Simulation summary

Q: What does HSE06 give for the sulfur–strontium complex (S_O–Sr_Hf) in monoclinic HfO2 (P21/c) (remark: S_O–Sr_Hf(+4) may not be converged; S_O(+8) may not be converged; the host may rearrange around Sr_Hf(+2))?
A: The association energy (Fermi level at the host's own trapped hole's level, positive if bound) is 0.51 eV.